{"compound": "tetragonal Mn5B3", "space_group": "I4/mcm", "system": "double counting: fixed, kelvin: 600", "method": "r2SCAN+DMFT at 600 K with a fixed double counting", "magnetic-ion PDOS normalized to the total DOS at the poorer DMFT gap edge (0 when the gap is absent or determined by a wide band) [%]": 0.00}